Simulation summary

ordered Sn<sub>0.5</sub>Si<sub>0.5</sub>S<sub>2</sub> (space group #10) / PBE+D3(BJ) / ⟨d⟩ from the Si site to its 6 NNs 2.356 Å
O<sub>4</sub>SiZr (space group #13) / DFT (PBEsol) / ⟨d⟩ from the Si site to its 6 NNs 1.827 Å
Ag<sub>3</sub>P<sub>7</sub>Si (space group #11) / r2SCAN meta-GGA / ⟨d⟩ from the Si site to its 6 NNs 2.554 Å
O<sub>3</sub>SiZn (space group #12) / PBE+D3(BJ) / ⟨d⟩ from the Si site to its 6 NNs 1.812 Å
GeO<sub>8</sub>SiZr<sub>2</sub> (space group #8) / r2SCAN meta-GGA / ⟨d⟩ from the Si site to its 6 NNs 1.924 Å
CdH<sub>2</sub>O<sub>4</sub>Si (space group #6) / DFT (PBEsol) / ⟨d⟩ from the Si site to its 6 NNs 1.836 Å
O<sub>6</sub>SiTe<sub>2</sub> (space group #14) / DFT (PBEsol) / ⟨d⟩ from the Si site to its 6 NNs 1.793 Å